- amorphous 2:3:1 indium-gallium-zinc oxide, In atom (bonded to 5 O and 1 H; to 6 O without the defect; 2.16 Å from the defect) at interstitial H (charge -1; as H on metal; nearest metals Ga at 1.7 Å, In at 2.2 Å, Ga at 2.8 Å, Zn at 2.9 Å and In at 3.0 Å): HSE06 on r²SCAN geometries (remark: such values missed their lab check, which had only other elements; a learned potential made the glass; usually not the lowest form at this charge; includes a lasting rearrangement of the glass) quadrupole coupling constant C_Q of ¹¹⁵In 113 MHz